First-principles data

formula; space group; case; theory; mean atomic volume [Å^3/atom]
orthorhombic Ca2 In1 Sb1; Amm2; -; PET-OMAD-S (machine-learned potential); 29.2
monoclinic ordered Al0.5Ga1.5O3; Cm; under biaxial strain of -1% in the (010) plane; PET-OMAD-S (machine-learned potential); 10.1